Crystal, Space group, System, Theory, Remark, Substitution energy [eV]
tetragonal InAgZr2, I4/mmm, "Mg_In, 1 in 8", mBEEF, doubtful: it includes the strain energy of another functional's geometry, 1.03
monoclinic Ga7P5Sb2, Cm, "In_Ga (site 3 of 7), 1 in 21", r²SCAN+rVV10, -, 0.12
tetragonal GaZr2Sb3, P-4m2, "Sn_Ga, 1 in 4", r²SCAN+SOC, -, 0.42
tetragonal Rh4YGe2, P4_2/mnm, "Ru_Rh, 1 in 16", DFT-PBEsol, -, 0.59
B2 IrAl, Pm-3m, "Co substituting for Ir, 1 in 16", DFT (r2SCAN), -, 0.57
tetragonal Sn2Ru, I4/mcm, "Be_Sn, 1 in 16", hybrid DFT (HSE06), doubtful: it includes the strain energy of another functional's geometry, 1.31
cubic Rh3Ca4H12, Im-3m, "N_H (1-fold site), 1 in 24", rMS-RPBEl, doubtful: it includes the strain energy of another functional's geometry, 0.87
Ag2CdGeS4, Pmn21, "Se substituting for S (site 2 of 3), 1 in 16", r²SCAN+D3(BJ)-ATM, doubtful: it includes the strain energy of another functional's geometry, 0.33
hexagonal SnSSe, P6_3mc, "Ga_Sn, 1 in 8", rVV10, doubtful: it relaxed to a cell whose proportions differ from the given one's by over 8%, 0.56
YSc2Pd4In, R-3m, "La substituting for Y, 1 in 4", DFT-PBEsol, -, 0.70
monoclinic La3NTe3, C2/m, "P_N, 1 in 4", DFT (r2SCAN), doubtful, 2.08
orthorhombic perovskite strontium hafnium oxide, Pnma, "Ca_Hf, 1 in 8", MS0, doubtful: it includes the strain energy of another functional's geometry, 8.13
tetragonal MoCa6O8, I4/mmm, "In_Ca, 1 in 12", WC, doubtful: it includes the strain energy of another functional's geometry, 4.45
TiCu9In2, R-3m, "Pb substituting for In, 1 in 8", hybrid DFT (HSE06), doubtful, 0.66
Li2O, Fm-3m, "As substituting for O, 1 in 16", DFT (r2SCAN), -, 8.11
rock-salt tantalum(IV) carbide, Fm-3m, "Ru_Ta, 1 in 16", DFT-PBEsol, doubtful, 3.60
hexagonal Zn2Pt3Mg3, P6_3/mcm, "Hg_Zn, 1 in 8", r²SCAN+SOC, doubtful: it includes the strain energy of another functional's geometry, 0.89
Zn15In, P-6m2, "Au substituting for Zn (site 3 of 5), 1 in 45", hybrid DFT (HSE06), -, -0.71
trigonal SnTiSe4, P-3m1, "Sb_Sn, 1 in 6", SG4, doubtful: it includes the strain energy of another functional's geometry, 0.70
Y4RhAl, F-43m, "Ag substituting for Rh, 1 in 4", r²SCAN+SOC, -, 1.69
Ba2Pt4Ga3Sb, C222, "Y substituting for Ba, 1 in 6", DFT-PBEsol, -, -0.19
hexagonal Sn2Zn3Au2, P6_3/mmc, "Ga_Au (11-fold site), 1 in 12", r²SCAN+SOC, doubtful: it includes the strain energy of another functional's geometry, 1.02
monoclinic HgPdTl2Cl6, C2/m, "In_Tl, 1 in 6", DFT-PBEsol, -, 0.45
cubic Cu6YO8Cl, Fm-3m, "Zn_Cu, 1 in 12", DFT (r2SCAN), -, -1.38